First-principles data

| formula | symmetry | system | method | remark | result |
|---|---|---|---|---|---|
| shorted PbTiO3-based FeCAP (P4mm phase, (001) orientation) with Pt(001) electrodes | - | 17 cation planes thick, ending in TiO2, fcc Pt strained to fit the film, abrupt single-domain model, with Nb in place of all the outermost cations at its top interface, polarized away from the top interface, planes counted from the interface that the polarization points away from | r2SCAN+rVV10 | not checked against measurements | layer-averaged cation Bader charge (cation layer 1) 2.70 e; layer-averaged cation Bader charge (cation layer 2) 1.44 e; layer-averaged cation Bader charge (cation layer 3) 2.28 e; layer-averaged cation Bader charge (cation layer 4) 1.42 e; layer-averaged cation Bader charge (cation layer 5) 2.28 e; layer-averaged cation Bader charge (cation layer 6) 1.42 e |
| amorphous WO3 with 4.1 OH/nm² (model of the native oxide on W) | - | butanethiol adsorbed, surface cell area 1.46 nm² | transition-state theory on optB88-vdW//r2SCAN+rVV10 | not checked against measurements; one patch of a glass that a learned potential made | activation energy for molecular desorption from the Arrhenius equation at 250 °C 0.91 eV; log10 k_des (k_des in s⁻¹) for desorption of the intact molecule at 150 °C 6.4; log10 k_des (k_des in s⁻¹) for desorption of the intact molecule at 250 °C 8.5; log10 k_des (k_des in s⁻¹) for desorption of the intact molecule at 350 °C 9.9; log10 k_des (k_des in s⁻¹) for desorption of the intact molecule at 450 °C 10.9 |
| β-Si3N4(0001) surface with 6.0 NH2 and 6.0 NH groups per nm² | - | etch step (*N)2SiF2 + HCl(g) → (*N)SiClF2 + *NH (HCl breaking the Si-N back bond; once the site has reacted with 1 HF; the site also has a dative bond to *NH2), 1.50 nm² supercell | r2SCAN+rVV10 | - | Bader charge on the reacting N atom in the transition state -2.26 e; Bader charge on the reacting Si atom in the transition state 3.26 e; Bader charge on the reacting Cl atom in the transition state -0.48 e; Bader charge on the reacting H atom in the transition state 0.38 e |
| tetragonal Cu8BaP4 | I4/m | r²SCAN geometry | r2SCAN+SOC + Boltzmann transport with a constant mean free path | the same calculation in r2SCAN missed its lab check; so anisotropic that a polycrystal's value can lie far from the mean | 1/(e·abs(mean R_H)) at 295 K 1.68 ×10²² cm⁻³; Hall mobility μ_H at 295 K per nanometer of mean free path 1.74 cm²/Vs |
| F-terminated monoclinic HfO2(001) (7.6 bridging F/nm²) | - | C atom (in C3H9Si; bonded to 3 H and Si; C-Si 1.87 Å) of reacted SiMe3Cl (split into C3H9Si (on O) and Cl (on Hf)), coverage 0.95 × 10¹⁴ cm⁻² | PBEsol ΔSCF on r2SCAN+rVV10 geometries | not checked against measurements; one of several forms of this termination; the surface is metastable, as it has a lower form; other products may be lower | C 1s XPS chemical shift vs. C bonded to 3 H and one Si in gas-phase TMCS -0.54 eV |
| monoclinic HfO2(010) between TiN(001) electrodes with 7.5 more O per nm² | - | Ti atom (bonded to 3 O at 1.99 to 2.10 Å and 3 N at 2.10 to 2.21 Å; 4.0 Å from the defect's centre; 0.4 Å outside the electrode's outer plane) at Al on N's site (in the electrode's outer plane) in a stack | LAK ΔSCF on r2SCAN geometries | atoms' shifts narrowly missed their lab check; one small model of the interface; includes a wider rearrangement of the stack; atoms move off their sites | Fermi-level-referenced Ti 2p3/2 binding energy (calibrated with one measured line) 456.21 eV; shift in the titanium 2p binding energy from its average in the interior of the electrode in the structure without the defect 1.18 eV |
| bare RuAl(110) | - | Cl atom (bonded to 2 Al and 2 Ru of the surface) of reacted PCl3 (split into P (on Al and Ru) and 3 × Cl (on Al and Ru)), coverage 1.00 per nm² | RPBE ΔSCF on r2SCAN+rVV10 geometries | its lab check passed, but had no case like this; other products may be lower | Cl 2p3/2 XPS peak position on a Fermi-referenced binding-energy scale calibrated with one measured line 198.96 eV |
| bare W(110) slab | - | trichloro(cyclopentadienyl)hafnium adsorbed on a full inhibitor layer of (dimethylamino)trimethylsilane (bound by SiMe3(NMe2) → SiC5H14N* + ½ H2; 2.0 per nm²), less one molecule per cell,, surface cell area 1.48 nm² | transition-state theory on rev-vdW-DF2//r2SCAN+rVV10 | not checked against measurements; with estimated vibrations | activation energy for molecular desorption from the Arrhenius equation at 250 °C 2.71 eV; log10 k_des (k_des in s⁻¹) for desorption of the intact molecule at 150 °C -13.6; log10 k_des (k_des in s⁻¹) for desorption of the intact molecule at 250 °C -7.4; log10 k_des (k_des in s⁻¹) for desorption of the intact molecule at 350 °C -3.2 |
| the gas-phase dissociation SiF4(NMe3)⁺ (in loosely held pieces) → SiF4⁺ + NMe3 | - | - | ωB97M-V//ωB97X-D3(BJ) | not checked against measurements | ΔE_diss(0 K) 7.54 eV |
| aqueous ionization of [Cd(HO2)(H2O)5]⁺ to [Cd(H2O2)(OH)2(H2O)2] and H⁺ accompanied by H2O loss | - | ligand, in any protonation state: peroxide | ωB97M-V/C-PCM//B3LYP-D4 with no outer waters and a literature proton hydration energy | the same calculation in ωB97M-V/SMD missed its lab check; a structure keeps a stray imaginary mode | dissociation constant (pKa, 25 °C) 9.4 |
| Ta at the symmetric tilt GB in hcp Ru with boundary plane (10-13) and tilt axis [1-210] | - | solute coverage of 1.5 nm⁻² | r²SCAN | this method missed its lab check | segregation energy at the most stable site, relative to the most stable site in bulk Ru (negative = bound) -0.58 eV |
| wurtzite Al0.75Sc0.25N co-doped with Mg (4.17% of cation sites) and Zr (4.17% of cation sites) | - | single-domain, fully relaxed Al32Sc12Zr2Mg2N48 supercell, one special quasi-random structure | GGA-PBEsol | not checked against measurements | piezoelectric coefficient e33 2.57 C/m2; piezoelectric coefficient e31 -0.75 C/m2; piezoelectric coefficient e15 -0.29 C/m2; substrate-clamped piezoelectric coefficient (e31,f) -2.43 C/m2 |
| amorphous InGaZnO4 | - | O atom (bonded to 3 In; 3.42 Å from the defect) at interstitial H (charge -1; as a hydroxyl; nearest metals In at 2.5 Å, In at 2.5 Å, In at 2.6 Å, Zn at 2.9 Å and Ga at 3.1 Å) | r²SCAN | such values missed their lab check; a learned potential made the glass; metals trap two of the electrons, and in HSE06 such forms are almost never as stable as charge +1; includes a lasting rearrangement of the glass | C_Q(¹⁷O) 5.15 MHz; quadrupole asymmetry parameter η 0.31 |
| bare Cu(111) slab | - | inhibitor layer of aniline (bound by aniline → C6H6N* + ½ H2), lateral cell area 1.48 nm², 0.7 molecules per square nanometre | r2SCAN+rVV10 | - | θ_vdW 0.25; largest pinhole diameter 8.0 Å; ⟨z_top⟩ of the adsorbed molecules relative to the surface 3.5 Å |
| hydroxylated (-111) surface of monoclinic ZrO2 with 4.5 bridging OH groups per nm² | - | surface Zr atom (bonded to 6 O; 1.4 Å below the adsorbate-free surface's top heavy atom) beside the adsorbed product of the step O-H* + O-Hf(C5H5)(NMe2)2* → (O)2Hf(C5H5)(NMe2)* + HNMe2 (earlier: HfCp(NMe2)3 binds at O-H and loses NMe2 as HNMe2), coverage 0.75 × 10¹⁴ cm⁻² | HSE06 ΔSCF on r2SCAN+rVV10 geometries | its lab check passed, but had no case like this; the product may have lower forms; less sure for a transition metal in a compound | Zr 3d5/2 core-level shift with respect to the substrate line 0.35 eV |
| N(CH3)2 adlayer on the Al-terminated Al3Ta(110) surface | - | supercell area of 1.4 nm² | rev-vdW-DF2 | a forced packing, past saturation | Φ(θ = 6.5 nm⁻²) 3.33 eV; mean Bader charge per adsorbate at 6.5 per nm² -0.88 e |
| cubic AuAl2 (purple plague) | Fm-3m | exchange of a host Al atom with a neighboring Al vacancy, jump distance 3.01 Å, fractional displacement (0, 0, 0.5) | RPBE | not checked against measurements | migration barrier 0.88 eV |
| Si (silicon) | - | O on a lattice site (O(Si)), lowest-energy configuration for each charge state | DD-r2SCAN | - | V_rel (q = +1, E_F = VBM) -4.8 Å³; relaxation volume in charge state +1 with the Fermi level at the conduction band minimum -7.5 Å³; min. slope of formation energy vs. (001) biaxial tensile strain across orientational variants of the defect, q = +1, E_F = VBM -17 meV/%; maximum dE_f/dε over defect orientations for biaxial tensile strain in the (001) plane, q = +1, E_F at the VBM 147 meV/%; rate of change of the formation energy with uniaxial-stress tensile strain along [110], q = +1, Fermi energy at the valence band edge, lowest value over orientations -8 meV/%; max. dE_f/dε over orientations (uniaxial stress ∥ [110], tensile ε > 0, q = +1, E_F = E_VBM) 126 meV/% |
| wurtzite GaN with Zn on 8.33% of the cation sites and Ta on 4.17% of the cation sites | - | stress-free, one quasi-random Ga42Zn4Ta2N48 cell, uniform polarization reversal through the layered hexagonal structure | GGA-PBEsol | not checked against measurements | polarization switching barrier 394.3 meV per formula unit; energy of the switched state referenced to the as-built state, dopants staying on the same sites 2.0 meV per formula unit; P_s = ΔP/2 along the c axis 131.9 μC cm⁻² |
| gas-phase dissociation MeOH → CH3 + OH | - | parent molecule: methanol | B2GP-PLYP-D3(BJ)//ωB97X-D3(BJ) | not checked against measurements | dissociation energy at 0 K 3.79 eV |
| tetragonal Pt8Ti | I4/mmm | - | r²SCAN | not checked against measurements | electron-phonon interaction constant lambda 0.367; transport e-ph coupling strength in the a direction, λ_tr,a 0.385; transport electron-phonon coupling constant λ_tr along c 0.395; logarithmically averaged phonon energy ħω_log 12.4 meV |
| disordered RuO2 layer on Ru(0001), with 3.8 OH per nm² (a model of ruthenium's native oxide) | - | reaction Ru(tmm)(CO)3 → Ru(CO)3* + tmm* (Ru(tmm)(CO)3 = tricarbonyl(trimethylenemethane)ruthenium), 1.57 nm² cell | RPBE//r2SCAN+rVV10 | not checked against measurements; its electronic state is in doubt; one patch of a glass that a learned potential made | reaction energy with the products still adsorbed, referenced to the separated reactants 1.63 eV |
| a shorted capacitor of polar (Pca21) Hf0.5Zr0.5O2 (001) between Ta(001) electrodes | - | 8 cation planes thick, ordered alloy, bcc Ta strained to fit the film, abrupt single-domain model, polarization counted from cubic fluorite | PBEsol on r2SCAN+rVV10 geometries | the same calculation in r2SCAN+rVV10 missed its lab check; includes any change in the interface's bonding | n-type SBH difference between polarization states (away from minus toward the electrode) 0.31 eV |
| rock salt Al0.75Sc0.25N with compensating vacancies on 4.17% of the cation sites and compensating vacancies on 4.17% of the N sites | - | fully relaxed Al34Sc12N46 supercell, one special quasi-random structure | GGA-PBEsol | the same calculation in r2SCAN+rVV10 missed its lab check | relative energy with respect to the wurtzite phase 23.8 meV per formula unit |
| w-GaN:B with B at 8.33% of cation sites | - | (0001) layer biaxially strained by +3%, one Ga44B4N48 quasirandom cell, no configurational averaging | r2SCAN+rVV10 | - | ρ 5.813 g/cm3; effective polar phonon frequency (⊥ c) 513 cm⁻¹; effective polar phonon frequency for E ∥ c 521 cm⁻¹ |
| reaction GeCl(OH)2(g) + e⁻ → Ge(OH)2⁺(g) + Cl⁻(g) + e⁻ | - | - | CCSD(T)//ωB97X-D3(BJ) | not checked against measurements | 0 K thermochemical limit for the reaction 8.04 eV |
| the reaction W(CH3NCH2)(N(CH3)2)* → W(N(CH3)2)* + CH3NCH2* on Si-terminated tetragonal WSi2(112) | - | - | rev-vdW-DF2 | this method missed its lab check; a much lower path may exist; an earlier saddle may be higher | transition-state energy relative to the adsorbed reactant 1.18 eV |
| clean (010) face of orthorhombic NiSi (Pnma, shortest axis b) | - | surface Si atom (bonded to 4 Ni and Si, and to Cl and Hf of the adsorbate; 0.1 Å below the adsorbate-free surface's top heavy atom) beside intact adsorbed HfCl4, coverage 0.89 × 10¹⁴ cm⁻² | r2SCAN+rVV10 | the thin slab distorts; the surface is metastable, as it has a lower form | shortest Si–Ni bond length 2.32 Å; largest bond length d(Si–Ni) 2.44 Å; d_Si-Si 2.50 Å; Si–Cl bond length to the adsorbate 2.25 Å; Si–Hf bond length to the adsorbate 3.08 Å |
| wurtzite-type Al0.75Sc0.25N containing Zr at 6.25% of cation sites and charge-balancing cation vacancies at 2.08% of cation sites | - | fully relaxed Al32Sc12Zr3N48 supercell, one special quasi-random structure | r2SCAN+rVV10 | - | ρ 3.545 g/cm3; effective polar phonon frequency (⊥ c) 607 cm⁻¹; effective polar phonon frequency for E ∥ c 447 cm⁻¹ |
| interstitial H near the Si4O5N2/Si(001) interface | - | d = 0.9 Å into Si from interface 1, N-bonded (1) for q = +1, Si-bonded (1) for q = -1 | HSE | one site in one model; one charge is only metastable; a lower state of another sort isn't counted; its depth differs with its charge; this method missed its lab check; includes rebonding | mass-weighted structural difference between the equilibrium geometries in charge states +1 and 0 5.0 amu^½ Å |
| gas-phase reaction In(NEt2)3 + H2O → In(NEt2)2(OH) + HNEt2 | - | - | r2SCAN-D4//PBE0-D3(BJ) | not checked against measurements | reaction enthalpy change, ΔH_rxn (298 K) -30.4 kJ/mol |
| clean bixbyite In2O3(111) | - | reaction InCl3* + THF(g) → InCl3(THF)* at a top In atom (originally bonded to 5 O), 1.78 nm² supercell | rev-vdW-DF2//r2SCAN+rVV10 | not checked against measurements; a state may be metastable; the last uptake includes an O atom's return to its site | reaction energy of the ligand's uptake -0.84 eV |